Calculated properties

an N dangling bond (backed by two Si and one Ga) with added F near the interface of Si3N4 on the polar faces of Al0.25Ga0.75N, 1.1 Å into the amorphous Si3N4 from interface 1, the metal face, (0001), of Al0.25Ga0.75N against Si3N4 / r2SCAN (remark: one site in one model; one charge is only metastable; the glass itself may hold the carrier; a lower structure may be missing; the passivant doesn't stay bonded at the defect; the defect moves or rebonds away from this site; a nearby site is lower; a lower state of another sort isn't counted; the same calculation in HSE06 missed its lab check) / energy of the 0/-1 transition level relative to the valence-band edge of Al<sub>0.25</sub>Ga<sub>0.75</sub>N 0.47 eV
an Al vacancy near the interface of SiO2 on the polar faces of Al0.25Ga0.75N, 5.9 Å into the Al0.25Ga0.75N from interface 1, the metal face, (0001), of Al0.25Ga0.75N against SiO2, at a site bonded to 4 N / HSE06 (remark: one site in one model; a metastable level; a broken-symmetry spin state; this method missed its lab check) / energy of the +1/0 transition level relative to the valence-band edge of Al<sub>0.25</sub>Ga<sub>0.75</sub>N 0.55 eV / E<sub>CBM</sub>(Al<sub>0.25</sub>Ga<sub>0.75</sub>N) − ε(+1/0) 3.17 eV / defect level (+1/0) above E<sub>V</sub> of a-SiO<sub>2</sub> 1.44 eV / conduction band minimum of amorphous SiO<sub>2</sub> minus the (+1/0) charge transition level 6.03 eV
H interstitial near the Al<sub>2</sub>O<sub>3</sub>/Al<sub>0.25</sub>Ga<sub>0.75</sub>N(0001) interface, interface 1: amorphous Al<sub>2</sub>O<sub>3</sub> on the (0001) Ga-terminated face of Al<sub>0.25</sub>Ga<sub>0.75</sub>N, site 4.8 Å into the Al<sub>2</sub>O<sub>3</sub>, bonded to 1 O at q = +1, to 1 Al at q = -1 / TASK (remark: one site in one model; the same calculation in HSE06 missed its lab check) / energy of the +1/-1 transition level relative to the valence-band edge of Al<sub>0.25</sub>Ga<sub>0.75</sub>N 2.79 eV